Computed values

MACE-MPA-0 (machine-learned potential) predicts that Zr₃PtPdNiAl₃ (space group P-62m, #189) has an average volume per atom of 17.3 Å³ per atom.